{"formula": "Ba2GeTe2Se2", "sg": "P21/m", "xc": "HSE06 with spin-orbit coupling where it matters, over all directions", "electron effective mass [m_e]": 0.60}
{"formula": "film of orthorhombic SrZnO2(001) on CaFe2O4-type SrY2O4(100)", "xc": "r²SCAN+rVV10", "interface separation energy [J/m²]": 1.29, "minimum distance across the interface d_min [Å]": 2.24, "interfacial dipole [eV]": 1.64}